{"formula": "NiPt", "sg": "Pmma", "case": "at 9 GPa", "xc": "PBEsol+DMFT", "maximum PM-phase persistent d-shell moment [μ_B]": 0.341, "max. instantaneous d moment [μ_B]": 1.064, "ratio of the quasiparticle effective mass to the band mass": 1.629}
{"formula": "MnPd5", "sg": "Amm2", "case": "+0.75% uniaxial strain along [100]", "xc": "PBEsol+DMFT", "maximum PM-phase persistent d-shell moment [μ_B]": 4.146, "max. instantaneous d moment [μ_B]": 4.219}
{"formula": "Fe5Sn", "sg": "P4/mmm", "xc": "PBEsol+DMFT", "maximum PM-phase persistent d-shell moment [μ_B]": 2.180, "max. instantaneous d moment [μ_B]": 2.549}
{"formula": "CrCl₃", "sg": "Pm3̄m", "case": "lattice parameters set to MoCl₃ values", "xc": "PBEsol+DMFT", "maximum PM-phase persistent d-shell moment [μ_B]": 3.031, "max. instantaneous d moment [μ_B]": 3.181}